compound & case & functional & remark & result \\
\hline
amorphous SiO2 with 4.1 OH per nm² & reaction [C4H9O3P]H* + RuCp2 → [C4H9O3P]Ru(C5H5)* + CpH (RuCp2 = bis(cyclopentadienyl)ruthenium) at a full inhibitor layer of butylphosphonic acid (bound by BuPO3H2 + OH* → PC4H10O3* + H2O; 3.4 per nm²), less one molecule per cell,, 1.45 nm² cell & HSE06-D3(BJ)//r2SCAN+rVV10 & not checked against measurements; one patch of a glass that a learned potential made; the slab has a lower form & transition-state energy referenced to the reactants at infinite separation 1.43 eV; surface reaction barrier starting from the adsorbed state 2.41 eV; ΔE$_{rxn}$ (separated reactants → adsorbed products) 0.31 eV; net reaction energy with reactants and products at infinite separation 1.77 eV \\
bare (111) face of copper & reaction HfCp(NMe2)3 → C11H22HfN3* + H* (by C-H scission; HfCp(NMe2)3 = (cyclopentadienyl)tris(dimethylamido)hafnium) at a full inhibitor layer of 1,2,4-triazole (bound by triazole → C2H2N3* + ½ H2; 5.4 per nm²), less one molecule per cell,, slab cell with a surface area of 1.48 nm² & rev-vdW-DF2//r2SCAN+rVV10 & not checked against measurements; the inhibitors move aside, over an unknown barrier & transition-state energy referenced to the reactants at infinite separation -0.35 eV; surface reaction barrier starting from the adsorbed state 0.78 eV; shift of the transition-state energy by the inhibitor, inhibited less uninhibited surface, each at its best site -0.01 eV; ΔE$_{rxn}$ (separated reactants → adsorbed products) -1.11 eV \\
pristine (100) surface of TiN & reaction Ru(EtCp)(dmpd) → Ru(EtCp)* + dmpd* (Ru(EtCp)(dmpd) = (2,4-dimethylpentadienyl)(ethylcyclopentadienyl)ruthenium) at a full inhibitor layer of aniline (bound by aniline → C6H6N* + ½ H2; 4.5 per nm²), less one molecule per cell,, slab cell with a surface area of 1.78 nm² & rev-vdW-DF2//r2SCAN+rVV10 & not checked against measurements; a structure isn't fully relaxed; from a constrained structure, not a true saddle; the inhibitors move aside, over an unknown barrier & transition-state energy referenced to the reactants at infinite separation 3.76 eV; shift of the transition-state energy by the inhibitor, inhibited less uninhibited surface, each at its best site 3.38 eV \\
amorphous Al2O3 with 7.2 OH per nm² & reaction [CH3S]* + MoO2Cl2 → Cl* + [CH3S]MoO2Cl at a full inhibitor layer of methanethiol (bound by MeSH + OH* → CH3S* + H2O; 4.5 per nm²), less one molecule per cell,, 1.11 nm² cell & optB88-vdW//r2SCAN+rVV10 & not checked against measurements; one patch of a glass that a learned potential made; the slab has a lower form & transition-state energy referenced to the reactants at infinite separation -0.43 eV; surface reaction barrier starting from the adsorbed state 0.94 eV; ΔE$_{rxn}$ (separated reactants → adsorbed products) -1.24 eV; net reaction energy with reactants and products at infinite separation -0.28 eV \\
amorphous HfO2 with 6.7 OH per nm² & reaction O-H* + HfCp(NMe2)3 → O-Hf(C5H5)(NMe2)2* + HNMe2 (HfCp(NMe2)3 = (cyclopentadienyl)tris(dimethylamido)hafnium) at a full inhibitor layer of bis(dimethylamino)dimethylsilane (bound by SiMe2(NMe2)2 + H* → SiC4H12N* + C2H7N; 1.7 per nm²), 1.19 nm² cell & HSE06-D3(BJ)//r2SCAN+rVV10 & not checked against measurements; one patch of a glass that a learned potential made & transition-state energy referenced to the reactants at infinite separation 1.09 eV; surface reaction barrier starting from the adsorbed state 1.99 eV; shift of the transition-state energy by the inhibitor, inhibited less uninhibited surface, each at its best site 2.84 eV \\
bare (0001) face of ruthenium & reaction Hf(NO3)4 → HfN4O12* (with its ring open) at a full inhibitor layer of butanethiol (bound by BuSH → C4H9S* + ½ H2; 5.7 per nm²), less one molecule per cell,, slab cell with a surface area of 1.57 nm² & r2SCAN+rVV10 & not checked against measurements; from a constrained structure, not a true saddle; the inhibitors move aside, over an unknown barrier; the top may be a constrained point on the way into the layer & transition-state energy referenced to the reactants at infinite separation -1.01 eV \\
amorphous Si3N4 with 4.3 NH2 and 4.3 NH per nm² & reaction N-H* + HfI4 → N-HfI3* + HI, 1.16 nm² cell & r2SCAN+rVV10 & this method missed its lab check on barriers; its edge-sharing tetrahedra may be unusually reactive; one patch of a glass that a learned potential made; the slab has a lower form & transition-state energy referenced to the reactants at infinite separation -1.35 eV \\
bare W(110) & reaction [C7H5O]* + Mo(CO)6 → [C7H5O]Mo(CO)5* + CO at a full inhibitor layer of benzaldehyde (bound by benzaldehyde → C7H5O* + ½ H2; 2.0 per nm²), 1.48 nm² cell & r2SCAN+rVV10 & not checked against measurements & transition-state energy referenced to the reactants at infinite separation 0.77 eV; surface reaction barrier starting from the adsorbed state 1.45 eV; ΔE$_{rxn}$ (separated reactants → adsorbed products) 0.09 eV; net reaction energy with reactants and products at infinite separation 0.28 eV \\
organosilicate glass (SiCOH) with two methyl groups to three Si (modelled as Si27C18O45H54) & reaction Si-O + H2 → Si-H + H-O of one molecule with one Si-O bond, at one 1.64 Å bond picked for a low transition state, with the attacked Si bonded to 3 O and 1 C, and the leaving O to 2 Si at an angle of 127° to the bond & rev-vdW-DF2 on r2SCAN+rVV10 geometries & barely checked against measurements; the glass is a bond-switching model; probably about 0.2 eV too low, to judge by coupled cluster on molecules & TS energy (relative to the isolated molecule and bare glass) 2.35 eV; reaction barrier measured from the molecule's most stable state beside the bond 2.26 eV \\
bare (110) face of molybdenum & reaction MoCl5 → MoCl4* + Cl* at a full inhibitor layer of hexafluoroacetylacetone (enol) (bound by Hhfac → C5HO2F6* + ½ H2; 2.6 per nm²), slab cell with a surface area of 1.54 nm² & optB88-vdW//r2SCAN+rVV10 & not checked against measurements; from a constrained structure, not a true saddle; the top may be a constrained point on the way into the layer & transition-state energy referenced to the reactants at infinite separation 0.41 eV \\
MgSiO$_{3}$ glass & reaction Si-O + H2O → Si-OH + H-O of one molecule with one Si-O bond, one representative site: d(Si–O) = 1.62 Å, attacked Si neighbors 4 O, leaving O neighbors 1 Si + 2 Mg, ∠Si–O–X = 98°, 130° from this bond & PBE0-D3(BJ) on r2SCAN+rVV10 geometries & barely checked against measurements; a learned potential made the glass; other bonds change too; probably about 0.2 eV too low, to judge by coupled cluster on molecules; the search is unsure in glasses with a metal; the attacked bond doesn't fully break & TS energy (relative to the isolated molecule and bare glass) 1.61 eV \\
Si$_{40}$O$_{40}$N$_{18}$C$_{10}$H$_{14}$ model of amorphous SiOCN with 11 at.% hydrogen & reaction Si-C + H2O → Si-OH + H-C of one molecule with one Si-C bond, mean value for 3 representative bonds & r2SCAN on r2SCAN+rVV10 geometries & barely checked against measurements; the glass is a bond-switching model; probably about 0.2 eV too low, to judge by coupled cluster on molecules & TS energy (relative to the isolated molecule and bare glass) 1.81 eV; reaction barrier measured from the molecule's most stable state beside the bond 2.16 eV \\
Si(100)-2×1 fully covered by H–Si–Si–OH dimers with the same orientation along the row & reaction O-[C3H9Si]* + MoO2Cl2 → O-MoOCl2(O[C3H9Si])* at a full inhibitor layer of (dimethylamino)trimethylsilane (bound by SiMe3(NMe2) + H* → SiC3H9* + C2H7N; 3.4 per nm²), less one molecule per cell,, slab cell with a surface area of 1.18 nm² & HSE06-D3(BJ)//r2SCAN+rVV10 & not checked against measurements & transition-state energy referenced to the reactants at infinite separation 0.81 eV; surface reaction barrier starting from the adsorbed state 1.74 eV; ΔE$_{rxn}$ (separated reactants → adsorbed products) -0.62 eV \\
H-free a-SiO_xC_y with 9 at.% C (cell composition Si$_{42}$C$_{10}$O$_{64}$) & reaction Si-C + NH3 → Si-NH2 + H-C of one molecule with one Si-C bond, for cleavage of one typical Si–C bond of length 1.97 Å, Si center bound to 3 O and 1 C, departing C bound to 4 Si, angles at C of 100°, 110° and 111° to the bond & r2SCAN+rVV10 & barely checked against measurements; the glass is a bond-switching model; probably about 0.2 eV too low, to judge by coupled cluster on molecules & TS energy (relative to the isolated molecule and bare glass) 3.33 eV \\